DFT results

formula & symmetry & theory & shear elastic modulus [GPa] & E [GPa] \\
\hline
Sc3Hf2N5 & R-3m & r²SCAN & 183 & 436 \\